{"compound": "bare α-quartz SiO2(0001), closed by siloxane bridges", "system": "etch step (*O)2SiF2 + HF(g) + H2O(g) → (*O)SiF3 + *OH + H2O(g) (HF breaking the Si-O back bond, with H2O as the proton's relay; once the site has reacted with 2 HF), 1.44 nm² cell", "method": "transition-state theory on RPBE//r2SCAN+rVV10", "remark": "r2SCAN+rVV10 missed its lab check on barriers", "log10 of the rate constant of crossing the barrier in s⁻¹ (from the adsorbed state, 25 °C)": -1.0}